amorphous WO$_3$ with 4.1 OH/nm² (model of the native oxide on W), reaction AcOH → OAc* + H* (by O-H scission; AcOH = acetic acid), 1.46 nm² periodic slab, gas held at 10 Pa
functional: transition-state theory on optB88-vdW//r2SCAN+rVV10
remark: r2SCAN+rVV10 missed its lab check on sticking probabilities; a higher saddle may lie on the way; an unconfirmed saddle; one patch of a glass that a learned potential made; the product can fall back, so it assumes a further step that takes 1 s; with estimated vibrations
log10 of the net rate per site in s⁻¹ at 150 °C, for this reaction in the absence of competing ones: -3.5
log10 of the net rate per site in s⁻¹ at 250 °C, for this reaction in the absence of competing ones: -5.0
log10 of the net rate per site in s⁻¹ at 350 °C, for this reaction in the absence of competing ones: -6.2
log10 of the net rate per site in s⁻¹ at 450 °C, for this reaction in the absence of competing ones: -7.1

substitutional Ga at the Si site 0.6 Å below the Co/Si-terminated CoSi(100) surface
functional: RPBE on rescaled rev-vdW-DF2 geometries
remark: the same calculation in rev-vdW-DF2 missed its lab check on pure metals
E$_{segr}$ from a like site at 4.4 Å depth to this site (negative if exothermic): -0.29 eV